Simulation summary

Crystal & Case & Method & Shortest bond from adsorbate Rh to surface Rh [Å] & Shortest bond from adsorbate C to surface Rh [Å] & Shortest bond from adsorbate O to surface Rh [Å] & Longest Rh-C bond length within the adsorbate [Å] & Longest C-O bond length within the adsorbate [Å] & Longest Rh-O bond length within the adsorbate [Å] \\
\hline
Rh(hfac)(CO)2 adsorbed on Rh(111) precovered with 7.6 H per nm² & 1.57 nm² cell, hfac: hexafluoroacetylacetonate & rev-vdW-DF2 & 2.49 & 1.98 & 2.32 & 2.03 & 1.35 & 2.16 \\